Simulation summary

Calculations on PbSiGe₂ (P4̄m2) with DFT-PBE (remark: doubtful: differences from other cells or methods may come from unequal k-meshes, smearings or other settings) yield a single-crystal elastic constant C44 of 35.78 GPa, a Poisson's ratio (Voigt–Reuss–Hill average) of 0.256, an isotropic aggregate VP of 3.896 km/s, a polycrystalline transverse sound velocity of 2.232 km/s and a ΘD (elastic) of 245.4 K.